BEEF-vdW against the same structure run on Ir2BaP2 [I4/mmm, No. 139], compare: structure finished: BEEF-vdW energy difference, this structure minus the lower one in its trial report = 15 meV atom⁻¹
BEEF-vdW against the same structure run on Rh2SrP2 [I4/mmm, No. 139], compare: structure finished: BEEF-vdW energy difference, this structure minus the lower one in its trial report = 41 meV atom⁻¹